First-principles data

At the r2SCAN level, Ti₃PtO in Cmcm shows a unscreened plasma energy of free electrons of 3.10 eV, a least unscreened plasma energy over polarisations of 2.35 eV, a lowest plasmon of 9.59 eV, a plasmonic quality −ε1/ε2 at 633 nm of 0.10, a sunlight absorbed by an opaque piece of 40 % and a daylight through a 10 nm film of 21 %.
According to r2SCAN, Co₇Pd in Fm-3m has a unscreened plasma energy of free electrons of 6.62 eV, a lowest plasmon of 10.84 eV, a plasmonic quality −ε1/ε2 at 633 nm of 0.43, a sunlight absorbed by an opaque piece of 28 %, a daylight through a 10 nm film of 22 % and a mean interband ε2 from 800 to 2500 nm of 43.